Computed values

With HSE06+D3, we obtain for InAl3Sb4 in P-43m a formation energy from the elements of -0.2 eV per atom.
With r²SCAN, we obtain for Zr(TeO3)2 in P21/c a formation energy from the elements of -1.9 eV per atom.